Computed values

C1 Cd1 N2 (space group I4̄2d) by DFT (PBEsol) → single-crystal elastic constant C33 150.9 GPa, single-crystal elastic constant C44 13.62 GPa, Poisson's ratio (Hill) 0.392, v_L (polycrystal) 4.196 km s⁻¹, isotropic aggregate V_S 1.766 km s⁻¹, Debye temperature from elastic constants 233.0 K
BiGeSbSe4 (space group R3m) by DFT-LDA → single-crystal elastic constant C33 61.65 GPa, single-crystal elastic constant C44 40.59 GPa, Poisson's ratio (Hill) 0.233
S6 Sn1 Ti1 Zr1 (space group P3m1) by HSE06+D3(BJ) → single-crystal elastic constant C33 51.75 GPa, single-crystal elastic constant C44 15.93 GPa, Poisson's ratio (Hill) 0.218
YScO3 (space group R3c) by DFT (PBEsol) → single-crystal elastic constant C33 187.3 GPa, single-crystal elastic constant C44 75.82 GPa, Poisson's ratio (Hill) 0.294, v_L (polycrystal) 7.322 km s⁻¹, isotropic aggregate V_S 3.952 km s⁻¹, Debye temperature from elastic constants 563.4 K
B8 In1 Ta3 (space group P6/mmm) by DFT (PBEsol) → single-crystal elastic constant C33 209.4 GPa, single-crystal elastic constant C44 49.53 GPa, Poisson's ratio (Hill) 0.232, v_L (polycrystal) 5.627 km s⁻¹, isotropic aggregate V_S 3.325 km s⁻¹, Debye temperature from elastic constants 507.7 K
Al4 Ca1 Ir1 Si2 (space group P4/mmm) by DFT (PBEsol) → single-crystal elastic constant C33 175.8 GPa, single-crystal elastic constant C44 58.16 GPa, Poisson's ratio (Hill) 0.275, v_L (polycrystal) 6.061 km s⁻¹, isotropic aggregate V_S 3.375 km s⁻¹, Debye temperature from elastic constants 428.6 K
Pt1 Rh2 Zn3 Zr3 (space group P6̄2m) by DFT (PBEsol) → single-crystal elastic constant C33 174.6 GPa, single-crystal elastic constant C44 65.52 GPa, Poisson's ratio (Hill) 0.365, v_L (polycrystal) 4.795 km s⁻¹, isotropic aggregate V_S 2.208 km s⁻¹, Debye temperature from elastic constants 290.4 K
C1 N3 Nb2 V2 (space group P3m1) by DFT (PBEsol) → single-crystal elastic constant C33 819.6 GPa, single-crystal elastic constant C44 235.2 GPa, Poisson's ratio (Hill) 0.230, v_L (polycrystal) 9.122 km s⁻¹, isotropic aggregate V_S 5.400 km s⁻¹, Debye temperature from elastic constants 835.3 K
Hf1 N2 Ti1 Zr1 (space group R3m) by DFT (PBEsol) → single-crystal elastic constant C33 391.9 GPa, single-crystal elastic constant C44 99.50 GPa, orientationally averaged unscreened plasma frequency 2.893 eV, ω_p (basal plane) 2.514 eV, ħω_p,c 3.530 eV, ρ_0λ averaged over transport directions 20.42 10⁻¹⁶ Ω m²
Li1 Y4 Zn1 (space group P4/mmm) by DFT (PBEsol) → single-crystal elastic constant C33 61.81 GPa, single-crystal elastic constant C44 37.58 GPa, Poisson's ratio (Hill) 0.245, v_L (polycrystal) 4.155 km s⁻¹, isotropic aggregate V_S 2.416 km s⁻¹, Debye temperature from elastic constants 269.9 K
PtAu2Zn (space group P4/mmm) by hybrid DFT (HSE06) → single-crystal elastic constant C33 225.6 GPa, single-crystal elastic constant C44 83.78 GPa, Poisson's ratio (Hill) 0.344, v_L (polycrystal) 3.815 km s⁻¹, isotropic aggregate V_S 1.859 km s⁻¹, Debye temperature from elastic constants 247.0 K
Ti2PdN (space group P63/mmc) by DFT (PBEsol) → single-crystal elastic constant C33 380.1 GPa, single-crystal elastic constant C44 53.02 GPa, Poisson's ratio (Hill) 0.338, v_L (polycrystal) 6.479 km s⁻¹, isotropic aggregate V_S 3.209 km s⁻¹, Debye temperature from elastic constants 463.4 K
Pb3Si5 (space group I-42m) by DFT (PBEsol) → single-crystal elastic constant C33 86.74 GPa, single-crystal elastic constant C44 42.03 GPa, Poisson's ratio (Hill) 0.253, v_L (polycrystal) 4.109 km s⁻¹, isotropic aggregate V_S 2.363 km s⁻¹, Debye temperature from elastic constants 261.5 K
Cu1 Mg4 Rh1 (space group I422) by hybrid DFT (HSE06) → single-crystal elastic constant C33 119.4 GPa, single-crystal elastic constant C44 37.11 GPa, Poisson's ratio (Hill) 0.258, v_L (polycrystal) 5.276 km s⁻¹, isotropic aggregate V_S 3.012 km s⁻¹, Debye temperature from elastic constants 379.1 K
C2 Hf2 N1 Zr1 (space group I4mm) by DFT (PBEsol) → single-crystal elastic constant C33 556.4 GPa, single-crystal elastic constant C44 179.6 GPa, orientationally averaged unscreened plasma frequency 5.483 eV, ω_p (basal plane) 5.541 eV, ħω_p,c 5.365 eV, ρ_0λ averaged over transport directions 13.56 10⁻¹⁶ Ω m²
NiAs-type MgSe by DFT-LDA → single-crystal elastic constant C33 150.7 GPa, single-crystal elastic constant C44 32.62 GPa, Poisson's ratio (Hill) 0.271, v_L (polycrystal) 5.236 km s⁻¹, isotropic aggregate V_S 2.933 km s⁻¹, Debye temperature from elastic constants 359.7 K
Cu1 Ge1 Zr1 (space group P4/nmm) by DFT (PBEsol) → single-crystal elastic constant C33 248.0 GPa, single-crystal elastic constant C44 80.18 GPa, orientationally averaged unscreened plasma frequency 4.470 eV, ω_p (basal plane) 4.625 eV, ħω_p,c 4.142 eV, ρ_0λ averaged over transport directions 14.37 10⁻¹⁶ Ω m²
Ca3 La1 O9 Y3 (space group R3) by DFT (PBEsol) → single-crystal elastic constant C33 205.1 GPa, single-crystal elastic constant C44 19.00 GPa, Poisson's ratio (Hill) 0.348, v_L (polycrystal) 5.976 km s⁻¹, isotropic aggregate V_S 2.882 km s⁻¹, Debye temperature from elastic constants 388.4 K
Ni6 Sb1 Sn1 (space group P6̄m2) by DFT (PBEsol) → single-crystal elastic constant C33 322.7 GPa, single-crystal elastic constant C44 58.41 GPa, Poisson's ratio (Hill) 0.330, v_L (polycrystal) 5.415 km s⁻¹, isotropic aggregate V_S 2.729 km s⁻¹, Debye temperature from elastic constants 393.4 K
KAgPbF6 (space group P312) by DFT (PBEsol) → single-crystal elastic constant C33 18.22 GPa, single-crystal elastic constant C44 9.94 GPa, Poisson's ratio (Hill) 0.343, v_L (polycrystal) 2.637 km s⁻¹, isotropic aggregate V_S 1.290 km s⁻¹, Debye temperature from elastic constants 161.5 K
Ni6 Sn1 Ta1 (space group P4/mmm) by hybrid DFT (HSE06) → single-crystal elastic constant C33 288.8 GPa, single-crystal elastic constant C44 108.5 GPa, Poisson's ratio (Hill) 0.302, v_L (polycrystal) 5.457 km s⁻¹, isotropic aggregate V_S 2.905 km s⁻¹, Debye temperature from elastic constants 419.3 K
TiTaZrAl5 (space group P4/mmm) by DFT (PBEsol) → single-crystal elastic constant C33 225.7 GPa, single-crystal elastic constant C44 98.36 GPa, Poisson's ratio (Hill) 0.224, v_L (polycrystal) 6.350 km s⁻¹, isotropic aggregate V_S 3.785 km s⁻¹, Debye temperature from elastic constants 489.6 K
Ag1 Si2 Sr1 Zn1 (space group I4̄m2) by HSE12s → single-crystal elastic constant C33 141.3 GPa, single-crystal elastic constant C44 61.75 GPa, Poisson's ratio (Hill) 0.200, v_L (polycrystal) 5.123 km s⁻¹, isotropic aggregate V_S 3.139 km s⁻¹, Debye temperature from elastic constants 380.8 K
Cr4Ga (space group I4/m) by DFT (PBEsol) → single-crystal elastic constant C33 412.1 GPa, single-crystal elastic constant C44 135.2 GPa, Poisson's ratio (Hill) 0.281, v_L (polycrystal) 7.186 km s⁻¹, isotropic aggregate V_S 3.962 km s⁻¹, Debye temperature from elastic constants 580.3 K